r2SCAN+rVV10 gives AgBSe2 in P-1, No. 2 a hole effective mass (harmonic mean over directions) of 0.674 m₀.

BEEF-vdW predicts that ordered InGaTe1.5S1.5 in Cm, No. 8 (remark: doubtful: the gap is so narrow that the bands may be inverted) has a hole effective mass (harmonic mean over directions) of 0.432 m₀.